Calculated properties

r2SCAN predicts that MgMnNi4 in F-43m has a Js of 0.95 T and an electron spin polarisation at εF of -56 %.
r2SCAN+rVV10 predicts that Sn3Br5Cl in Cmmm has a ΔE_hull of 72 meV per atom, a cohesive energy Ec of 2.95 eV atom⁻¹, a crystallographic density Dx of 4.17 g/cm3 and a ΔEf with SOC of -0.817 eV atom⁻¹.
r2SCAN gives LaAg9Zn3 in C2/m a reflectance (λ = 450 nm) of 64 %, a reflectance (λ = 550 nm) of 72 %, a reflectance (λ = 633 nm) of 77 % and a reflectance (λ = 650 nm) of 77 %.
r2SCAN+rVV10 predicts that La2NiSb in Pnma has an elastic tensor component C44 of 36.8 GPa, an elastic tensor component C55 of 29.7 GPa and an elastic tensor component C66 of 37.6 GPa.